DFT results

At the r²SCAN level, K4CdP2 (#166) shows a ρ of 2.17 g/cm³, an energy above the convex hull of competing phases of -68 meV/atom and a cohesive energy per atom of 2.08 eV/atom. According to r²SCAN, Mn2NiPtSb2 (R3m) has a ρ of 9.06 g/cm³, an energy above the convex hull of competing phases of 11 meV/atom, a cohesive energy per atom of 4.12 eV/atom and a total density of states (TDOS) at E_F of 0.31 per eV per atom. According to r²SCAN, Fe3Ni (#123) has a ρ of 8.12 g/cm³, an energy above the convex hull of competing phases of 27 meV/atom, a cohesive energy per atom of 4.69 eV/atom and a total density of states (TDOS) at E_F of 0.78 per eV per atom. According to r²SCAN+rVV10, Ag5Hg4P8Cl5 (#12) has a ρ of 6.11 g/cm³, an energy above the convex hull of competing phases of -19 meV/atom and a cohesive energy per atom of 2.83 eV/atom.